Q: What does LAK give for Al2GaB2P3N2 [Imm2] (remark: doubtful: it includes the strain energy of another functional's geometry)?
A: The formation energy referenced to the Imm2 phases of GaAl2B2N5 and GaAl2B2P5 is 438.4 meV per atom.